NbI3Br (Cmc21) by mBJ -> calculated excess of the least direct gap over the band gap in mBJ 0.00 eV
Ag3PO4 (Cm) by mBJ -> calculated excess of the least direct gap over the band gap in mBJ 0.34 eV
Na3ScZrSe5 (Cm) by mBJ -> calculated excess of the least direct gap over the band gap in mBJ 0.09 eV
KNaPdTe2 (Pmmn) by mBJ -> calculated excess of the least direct gap over the band gap in mBJ 0.78 eV
OsRhSb5Se (P1) by mBJ -> calculated excess of the least direct gap over the band gap in mBJ 0.14 eV